First-principles data

| Formula | Case | Functional | Remark | Result |
|---|---|---|---|---|
| interstitial Si near the interface of HfO2/SiO2 on Si(001) | 2.6 Å into the amorphous SiO2 from interface 1, the upper (001) face of Si against SiO2, bonded to 2 O at charge +2, bonded to 1 O + 2 Si at charge -2 | DFT (r2SCAN) | one site in one model; one charge is only metastable; includes a wider rearrangement of the stack; the defect moves or rebonds away from this site; the same calculation in HSE06 missed its lab check | transition level above valence band of Si (+1/0) -0.80 eV; transition level above valence band of Si (0/-1) 0.94 eV |
| a Si vacancy near the interface of SiO2 on Si(111) | 3.8 Å into the Si from interface 2, at a site bonded to 4 Si | hybrid DFT (HSE06) | one site in one model; the defect moves or rebonds away from this site; a nearby site is lower; a lower state of another sort isn't counted; includes a wider rearrangement of the stack; this method missed its lab check | transition level above valence band of Si (+2/0) 0.30 eV; transition level below conduction band of Si (+2/0) 0.83 eV; transition level above valence band of amorphous SiO2 (+2/0) 3.94 eV; transition level below conduction band of amorphous SiO2 (+2/0) 3.53 eV |
| a Si vacancy near the interface of Si3N4 on Si(111) | 3.7 Å into the Si from interface 1, at a site bonded to 4 Si | TASK | one site in one model; the defect moves or rebonds away from this site; the same calculation in HSE06 missed its lab check | transition level above valence band of Si (0/-1) 0.76 eV |
| V_Si near the Si2N2O/Si(001) interface | 9.0 Å into the Si from interface 2, at a site bonded to 4 Si | HISS | one site in one model; a nearby site is lower; a lower state of another sort isn't counted; a broken-symmetry spin state; the same calculation in HSE06 missed its lab check | transition level above valence band of Si (+1/0) 0.24 eV |